DFT results

Calculations on a free-standing (110) nanofilm (thickness 1.14 nm) of cubic Cu (copper) in Fm-3m (9 atomic layers, with 5.5 Cl atoms/nm² adsorbed in an ordered layer on the top face) with r2SCAN (remark: not checked against measurements) yield an adsorption energy per Cl atom (against ½ Cl2, negative if bound, without zero-point energy) of -2.36 eV.